crystal & space group & case & method & remark & energy of substitution [eV] \\
\hline
Rb2ThPbS4 & #10 & Sr_Pb, 1 out of 4 & r2SCAN & - & -3.55 \\
orthorhombic ruthenium diboride & - & P_B, 1 out of 16 & PBEsol & - & 1.44 \\
GeSbTe3 & - & P_Sb in a sheet, 1 out of 8 & r2SCAN & - & 0.90 \\
GeCu2O4 & #70 & Ta_Ge, 1 out of 4 & SevenNet-0 (machine-learned potential) & not the ground state; doubtful: it relaxed to a cell whose proportions differ from the given one's by over 8% & -3.98 \\
β-Nb2C & P-31m & Pb substituting for Nb, 1 in 18 & PBEsol & - & 4.40 \\
ordered InP0.4As0.6 & #5 & N_P, 1 out of 6 & MS0 & doubtful: it includes the strain energy of another functional's geometry & 1.44 \\
chalcopyrite zinc germanium diarsenide & - & Sn_Ge, 1 out of 8 & PET-OMAD-S (machine-learned potential) & - & 0.01 \\
ordered HgSe0.5Te0.5 & #160 & Ag_Hg (next to 4 Te), 1 out of 16 & PBEsol & - & 0.36 \\
Y4AsSe3 & #139 & N_Se (site 1 of 2), 1 out of 12 & PET-OMat-S (machine-learned potential) & - & 0.84 \\
NbAu & #67 & vanadium incorporated on the Nb sublattice, 1 out of 16 & PET-OMat-S (machine-learned potential) & - & 0.34 \\
MgZn5S4Se2 & #8 & In_Zn (site 4 of 5), 1 out of 10 & MACE-MPA-0 (machine-learned potential) & - & 0.73 \\
HfTaB4 & #191 & Zr_Hf, 1 out of 4 & MACE-MPA-0 (machine-learned potential) & - & 0.08 \\